* EtOH adsorbed on bare MgO(100), 0.71 intact molecules per nm²: r2SCAN+rVV10 deformation energy of the surface 0.10 eV, deformation energy of the adsorbate 0.04 eV, interaction energy of the deformed adsorbate and surface -0.93 eV, nonlocal dispersion term of the adsorption energy -0.20 eV
* MoOI2 adsorbed on Mo(111): r2SCAN+rVV10//rev-vdW-DF2 (remark: the same calculation in rev-vdW-DF2 missed its lab check on binding energies; a bond is so stretched that an adsorbate may be little more than its pieces) harmonic free energy of adsorption at 10 Pa (200 °C) -6.21 eV, harmonic free energy of adsorption at 10 Pa (300 °C) -5.90 eV, harmonic free energy of adsorption at 10 Pa (400 °C) -5.60 eV
* 2-atom Ti nucleus on a Cu(111) substrate, most stable structure located, not reacted with the substrate: r2SCAN+rVV10 (remark: this method missed its lab check) binding energy per atom against isolated adatoms (positive if bound) 0.14 eV, energy to detach one atom as an isolated adatom 0.27 eV, energy per atom relative to the bulk metal 1.34 eV, binding energy per atom against free atoms (positive if bound) 3.54 eV
* monoanion [RuF5(H2O)]⁻ in water solution, octahedral triplet, two unpaired electrons: B3LYP-D4/C-PCM with no outer waters shortest bond length from Ru to F 1.891 Å, longest bond length from Ru to F 1.953 Å, bond length from Ru to water 2.074 Å
* hexagonal gallium(III) nitride, H-vacancy pair (H_i–V_N), charge 0, Cs symmetry, local vibrational mode: the 2nd highest of 3, a bend or wag of H across its bonds to Ga and Ga: PBEsol at r2SCAN's lattice harmonic wavenumber 798 cm-1
* pristine Si(100) in the p(2×2) asymmetric-dimer structure, etch step XeF2(g) → 2 F (each on 1 Si) + Xe (near the surface, with no covalent bond to it) (XeF2 breaking its Xe-F bond), 1.18 nm² surface cell: r2SCAN+rVV10 change in the cell's outward dipole (with the products adsorbed, from the surface before the step) -0.01 e Å
* reaction ScHCl2* + H* → ScCl2* + H2* on the Al/Sc-terminated Al3Sc(111) surface: harmonic transition-state theory on RPBE//rev-vdW-DF2 (remark: the saddle is only one stage's, and another may be higher; DFT didn't follow the whole path) log10 of the forward rate constant in s⁻¹ (200 °C, per site at unit coverages) 4.4, log10 of the forward rate constant in s⁻¹ (300 °C, per site at unit coverages) 6.0, log10 of the forward rate constant in s⁻¹ (400 °C, per site at unit coverages) 7.1, log10 of the backward rate constant in s⁻¹ (300 °C, per site at unit coverages) 8.7
* amorphous SiO2 film surface with an areal OH density of 4.1/nm², reaction O-H* + Ti(NMe2)4 → O-Ti(NMe2)3* + HNMe2 (Ti(NMe2)4 = tetrakis(dimethylamido)titanium) at a full inhibitor layer of bis(dimethylamino)dimethylsilane (bound by SiMe2(NMe2)2 + H* → SiC4H12N* + C2H7N; 2.1 per nm²), 1.45 nm² supercell: optB88-vdW//r2SCAN+rVV10 (remark: not checked against measurements; an unconfirmed saddle; one patch of a glass that a learned potential made; the slab has a lower form) transition-state energy (relative to the separated reactants) -0.40 eV, activation barrier (from the adsorbed state) 0.57 eV, shift of the transition-state energy by the inhibitor (inhibited less uninhibited surface, each at its best site) 1.24 eV
* NiAl (Pm-3m), under a constant hydrostatic pressure of 8 GPa, in tension along [100], other stresses relaxed, stress and strain counted from the hydrostatic state: RPBE true tensile stress (at 30% tensile strain) 19.6 GPa, true tensile stress (at 32.5% tensile strain) 22.9 GPa, true tensile stress (at 35% tensile strain) 26.3 GPa, true tensile stress (at 37.5% tensile strain) 29.6 GPa
* ZnO in the wurtzite structure, σ = 0: DFT (LDA) (remark: the same calculation in r2SCAN+rVV10 missed its lab check) optical permittivity perpendicular to c 5.06, optical permittivity along c 5.11
* pristine Pt(111), HfCl4 adsorbed on a full inhibitor layer of (dimethylamino)trimethylsilane (bound by SiMe3(NMe2) → SiC5H14N* + ½ H2; 1.8 per nm²), less one molecule per cell,, 1.67 nm² supercell: transition-state theory on rev-vdW-DF2//r2SCAN+rVV10 (remark: not checked against measurements; with estimated vibrations) Arrhenius activation energy of molecular desorption (250 °C) 2.02 eV, log10 of the rate constant of molecular desorption in s⁻¹ (150 °C) -6.9, log10 of the rate constant of molecular desorption in s⁻¹ (250 °C) -2.3, log10 of the rate constant of molecular desorption in s⁻¹ (350 °C) 0.8
* hydrolytic cleavage of the Si-O bond in aqueous Si(OSiH3)(CH3)2-OSiH3 (a cluster representing a low-k OSG dielectric), neat H₂O, associative path, 3 added explicit H₂O: r2SCAN-D4/SMD//B3LYP-D4 (remark: this method missed its lab check; the change with temperature is unreliable) log10 of the Eyring rate per bond in s⁻¹ (80 °C, in pure water) -6.6, log10 of the Eyring rate per bond in s⁻¹ (160 °C, in pure water) -4.6
* pristine W(110), reaction MoF6 → MoF5* + F* at a full inhibitor layer of butanethiol (bound by BuSH → C4H9* + S* + ½ H2; 2.7 per nm²), less one molecule per cell,, at a gas pressure of 10 Pa, in a 1.48 nm² simulation cell: transition-state theory on r2SCAN+rVV10 (remark: not checked against measurements; from a constrained structure, not a true saddle; with estimated vibrations) log10 of the net rate per site in s⁻¹, ignoring competing reactions (250 °C) 4.2, log10 of the net rate per site in s⁻¹, ignoring competing reactions (400 °C) 4.1, log10 of the net rate per site in s⁻¹, ignoring competing reactions (550 °C) 3.9
* amorphous Al2O3 with 7.2 OH per nm², reaction O-H* + Ru(EtCp)2 → O-Ru(EtCp)* + EtCpH (Ru(EtCp)2 = bis(ethylcyclopentadienyl)ruthenium) at a full inhibitor layer of acetylacetone (enol) (bound by Hacac + OH* → C5H7O2* + H2O; 3.6 per nm²), less one molecule per cell,, 1.11 nm² cell, gas at 10 Pa: transition-state theory on r2SCAN+rVV10 (remark: not checked against measurements; an unconfirmed saddle; one patch of a glass that a learned potential made; the separated products may be too high; the slab has a lower form; with estimated vibrations) log10 of the net rate per site in s⁻¹, ignoring competing reactions (150 °C) -28.4, log10 of the net rate per site in s⁻¹, ignoring competing reactions (250 °C) -23.3, log10 of the net rate per site in s⁻¹, ignoring competing reactions (350 °C) -20.0
* the aqueous cleavage of the Si-O bond of SiF3-OSi(NH2)3 (a cluster model of silicon oxynitride) by OH⁻, 3 further explicit waters, etchant at 1 mol/L, associative path: PBE0-D3(BJ)/SMD//B3LYP-D4 (remark: this method missed its lab check; no saddle was found, so a constrained structure stands in for it) Gibbs energy of the first transition state relative to the separated reactants (Si-O forms, 25 °C) 39.9 kJ/mol
* non-crystalline In–Ga–Zn oxide with [In]:[Ga]:[Zn] = 2:1:1, Ga atom (bonded to 5 O; 2.68 Å from the defect) at an O vacancy (charge +2; the missing O was bonded to 3 In; nearest metals In at 2.2 Å, In at 2.5 Å, Ga at 2.7 Å, Zn at 2.7 Å and Zn at 2.8 Å): LAK on r2SCAN geometries (remark: such values missed their lab check; a learned potential made the glass; includes a lasting rearrangement of the glass) quadrupole coupling C_Q of ⁷¹Ga 10.1 MHz